First-principles data

r2SCAN+U gives Ca8Mn5O24Ti3 in No. 123 a DOS effective mass md* of the conduction band of 1.2 m_e, a Nc at 300 K of 3.4e+19 cm⁻³, a gap to the next-higher conduction band in the same spin channel of 0.21 eV, a separation between the spin-up and spin-down conduction band minima of 0.00 eV, an effective mass of holes of 1.6 m_e and a valence-band density-of-states effective mass of 2.0 m_e.

r2SCAN gives tin-119 Mössbauer spectra of BaRhSn in No. 129 a Sn Mössbauer isomer shift with respect to CaSnO3 or SnO2 of 1.84 mm/s, a nuclear quadrupole splitting of Sn of 0.10 mm/s, a Sn-site Vzz of -1.24 ×10²¹ V/m² and a Sn quadrupolar asymmetry parameter ηQ of 0.00.

r2SCAN predicts that CaMgO6Ti2 in No. 15 has an energy separation between the two highest valence bands of 0.00 eV.

r2SCAN predicts that AsNi2PSr in No. 107 has a P-site Vzz of 2.63 ×10²¹ V/m² and a P quadrupolar asymmetry parameter ηQ of 0.00.

HSE06 gives ClCuH2KO6Se2 in No. 13 a calculated direct band gap of 3.69 eV.

r2SCAN predicts that O3SeSr in No. 14 has a Sr-site Vzz of -4.89 ×10²¹ V/m², a Sr quadrupolar asymmetry parameter ηQ of 0.53, a size of the Sr NMR quadrupolar coupling CQ of 36.1 MHz, a highest nuclear quadrupole resonance frequency of strontium of 5.87 MHz, a Se-site Vzz of -35.4 ×10²¹ V/m² and a Se quadrupolar asymmetry parameter ηQ of 0.06.

r2SCAN predicts that YAc(BO3)2 in C2/c has a distance to the convex hull of 27 meV atom⁻¹, a cohesive energy (E_coh) of 7.05 eV atom⁻¹, a mass per unit volume of 5.77 g cm⁻³ and a formation energy E_f calculated with spin–orbit coupling (SOC) of -3.342 eV atom⁻¹.

r2SCAN+rVV10 shifted to the HSE06 gap predicts that Ga2MgTe4 in No. 121 has a calculated E_onset − Eg of 0.13 eV, a direct absorption edge (α = 10 μm⁻¹) of 2.37 eV, a direct optical absorption coefficient α at λ = 589 nm of 5.2 per μm and a maximum theoretical PV efficiency for a 0.5-micrometer-thick absorber (direct absorption only) of 28.6 %.

r2SCAN gives K2O6Sr2Te in No. 12 an oxygen 2p occupation number per atom of 5.2 and a band center ε_2p − E_VBM of occupied O states of -1.50 eV.

r2SCAN gives RaBe3O4 in P-62c an average Bader charge of Ra of 1.60 e, an average Bader charge of Be of 1.75 e and an average Bader charge of O of -1.71 e.

r2SCAN gives Pd2AgZn2 in P4/mbm a resistivity × MFP, worst axis of 12.7 ×10⁻¹⁶ Ω m².

r2SCAN gives Ga8In6Sn in No. 148 an Im ε_inter at ħω = 3 eV of 11 and an Im ε_inter at ħω = 5 eV of 2.5.